Task: estimate the HSE06 with spin-orbit coupling result for NbCu3Te2Se2 (Cmm2, No. 35).
Answer: single-axis share of the spin texture at the conduction band minimum in HSE06 97 %, CB-edge spin splitting Δ_c from HSE06 0.000 meV, bandgap calculated using HSE06 with SOC 1.57 eV, single-axis spin fraction at the valence band edge in HSE06 76 %, HSE06 spin splitting at the valence band maximum 8 meV and linear-in-k spin-splitting parameter of the valence band edge from HSE06 0.28 eV Å